{"formula": "rhombohedral In₂NAs", "sg": "R3m", "case": "(112̄0) biaxial strain, ε = +0.5%", "xc": "PBE", "lattice constant c [Å]": 20.11, "ρ [g/cm3]": 5.900, "avg. NN distance rNN [Å]": 2.325, "minimum first-shell distance around In [Å]": 2.190, "maximum distance from In to its first-shell neighbors [Å]": 2.351, "out-of-plane strain normal to (112̄0) [%]": -0.448}
{"formula": "hexagonal LaAl₂B", "sg": "P6₂22", "case": "uniaxial strain ε = -2% along [112̄0]", "xc": "PBE", "lattice constant c [Å]": 8.313, "ρ [g/cm3]": 4.528, "avg. NN distance rNN [Å]": 2.416, "minimum first-shell distance around B [Å]": 2.183, "maximum distance from B to its first-shell neighbors [Å]": 2.205, "⟨ε⊥⟩ [%]": 0.761}
{"formula": "tetragonal TaTi₄C₅", "sg": "I4/mmm", "case": "(100) biaxial strain, ε = +1.6%", "xc": "PBE", "lattice constant c [Å]": 22.14, "ρ [g/cm3]": 6.729, "avg. NN distance rNN [Å]": 2.175, "minimum first-shell distance around Ti [Å]": 2.149, "maximum distance from Ti to its first-shell neighbors [Å]": 2.285, "out-of-plane strain normal to (100) [%]": -0.846}
{"formula": "rhombohedral GaB₄N₅", "sg": "R3m", "case": "(101̄0) biaxial strain, ε = -1%", "xc": "r2SCAN", "lattice constant c [Å]": 32.95, "ρ [g/cm3]": 4.461, "avg. NN distance rNN [Å]": 1.557, "minimum first-shell distance around N [Å]": 1.495, "maximum distance from N to its first-shell neighbors [Å]": 1.645, "out-of-plane strain normal to (101̄0) [%]": 0.400}